DFT results

compound & case & method & remark & result \\
\hline
ClF$_{3}$ on chlorinated monoclinic HfO$_{2}$($\bar{1}$11) with 2.3 terminal and 6.9 bridging Cl per nm² & non-dissociative adsorption, θ = 0.76 nm⁻² & HSE06-D3//r2SCAN+rVV10 & not checked against measurements; partly dissociated, with a bond stretched by over 18%; at best metastable, as a reacted form is lower in r2SCAN+rVV10 & binding energy to the surface (negative if bound) -0.46 eV \\
SiH$_{4}$(ads) on C54-TiSi$_{2}$(111) (Si-term., 5.9 I/nm² preadsorbed) & lateral cell area: 1.36 nm² & r2SCAN+rVV10//rev-vdW-DF2 & the same calculation in rev-vdW-DF2 missed its lab check on clean surfaces; the layer has a lower arrangement that the search missed & ΔE$_{ads}$ (negative for stable adsorption) -0.21 eV \\
SiH$_{2}$I$_{2}$ adsorption complex on an isolated two-dimensional WSe$_{2}$ single layer & non-dissociative adsorption, θ = 0.66 nm⁻² & rev-vdW-DF2//r2SCAN+rVV10 & not checked against measurements & binding energy to the surface (negative if bound) -0.41 eV \\
MoO$_{2}$Cl on Mo$_{3}$Si(110) with Si termination and an O precoverage of 8.9 per nm² & lateral cell area: 1.35 nm² & optB88-vdW//rev-vdW-DF2 & the same calculation in rev-vdW-DF2 missed its lab check on clean surfaces; the surface itself rearranges; the layer rearranges into a higher form than its reference, and a lower one may exist; the layer has a lower arrangement that the search missed & ΔE$_{ads}$ (negative for stable adsorption) -4.41 eV; adsorption energy relative to that on the clean surface (positive = destabilized) -0.15 eV \\
Ir(hfac)(CO)2 adsorbed on Ir(111) precovered with 7.4 Si per nm² & 1.61 nm² cell, hfac: hexafluoroacetylacetonate & optB88-vdW//rev-vdW-DF2 & the same calculation in rev-vdW-DF2 missed its lab check on clean surfaces; the surface itself rearranges & ΔE$_{ads}$ (negative for stable adsorption) -3.48 eV; adsorption energy relative to that on the clean surface (positive = destabilized) -0.64 eV \\
CH3 adsorbed on Mo/Si-terminated tetragonal MoSi2(110) & - & rev-vdW-DF2 & this method missed its lab check & ΔE$_{ads}$ (negative for stable adsorption) -2.06 eV; formation energy (reference species: CH$_{4}$(g), H$_{2}$(g)) 0.40 eV \\
CH3CH(CH3)NCHCH3 adsorbed on Al/Cu-terminated θ-CuAl2(101) & - & r2SCAN+rVV10//rev-vdW-DF2 & the same calculation in rev-vdW-DF2 missed its lab check & ΔE$_{ads}$ (negative for stable adsorption) -1.43 eV; formation energy relative to CH$_{4}$(g), NH$_{3}$(g) and H$_{2}$(g) 3.70 eV \\
MoO2F2 adsorbed on Mo(110) precovered with 10.7 O per nm² & 1.12 nm² cell & RPBE//rev-vdW-DF2 & the same calculation in rev-vdW-DF2 missed its lab check on clean surfaces; the layer rearranges into a higher form than its reference, and a lower one may exist; the layer has a lower arrangement that the search missed & ΔE$_{ads}$ (negative for stable adsorption) -0.78 eV \\
CO$_{2}$ adsorbate on Si(111) with a complete Si–Cl termination layer & non-dissociative adsorption, θ = 0.87 nm⁻² & rev-vdW-DF2//r2SCAN+rVV10 & not checked against measurements & binding energy to the surface (negative if bound) -0.12 eV \\
H$_{2}$ on chd-precovered Ru(10$\bar{1}$5) (1.8 chd/nm²) & 1.69 nm² cell, chd: 1,3-cyclohexadiene & rev-vdW-DF2 & this method missed its lab check on clean surfaces; an adsorbed state may be short-lived; it may split as it lands & ΔE$_{ads}$ (negative for stable adsorption) -0.55 eV \\
CH4 adsorbed on GaN(10-10), with one OH on each top Ga and one H on each top N & coverage 1.01 per nm², intact & rev-vdW-DF2//r2SCAN+rVV10 & not checked against measurements & binding energy to the surface (negative if bound) -0.15 eV \\
Rh(CH$_{2}$CHCH$_{2}$)(CO)$_{2}$_ads on rhodium (100) & - & RPBE//rev-vdW-DF2 & the same calculation in rev-vdW-DF2 missed its lab check & ΔE$_{ads}$ (negative for stable adsorption) -1.72 eV; formation energy referenced to solid Rh and gas-phase CH$_{4}$, H$_{2}$O and H$_{2}$ 6.00 eV \\
Ni(CH$_{2}$CHCH$_{2}$)$_{2}$ on NiSi$_{2}$(111) with Si termination and an Cl precoverage of 7.8 per nm² & lateral cell area: 1.15 nm² & r2SCAN+rVV10//rev-vdW-DF2 & the same calculation in rev-vdW-DF2 missed its lab check on clean surfaces; it may split as it lands & ΔE$_{ads}$ (negative for stable adsorption) -0.63 eV \\
acetic acid adsorbed on β-Si3N4(10-10) with 4.5 NH2 and 4.5 NH per nm² & non-dissociative adsorption, θ = 0.76 nm⁻² & HSE06-D3//r2SCAN+rVV10 & not checked against measurements & binding energy to the surface (negative if bound) -1.01 eV \\
α-quartz SiO$_{2}$(0001) with 9.7 F per nm² and adsorbed BCl$_{3}$ & non-dissociative adsorption, θ = 0.70 nm⁻² & RPBE-D3//r2SCAN+rVV10 & not checked against measurements & binding energy to the surface (negative if bound) -0.22 eV \\
atomic Cl adsorbed on Ru/Si-terminated CsCl-type RuSi(110) precovered with 8.2 Cl per nm² & lateral cell area: 0.97 nm² & RPBE//rev-vdW-DF2 & the same calculation in rev-vdW-DF2 missed its lab check on clean surfaces; the surface itself rearranges; the layer rearranges into a higher form than its reference, and a lower one may exist; the layer has a lower arrangement that the search missed; the search may have missed a lower arrangement of the layer & ΔE$_{ads}$ (negative for stable adsorption) -1.48 eV; adsorption energy relative to that on the clean surface (positive = destabilized) 1.04 eV \\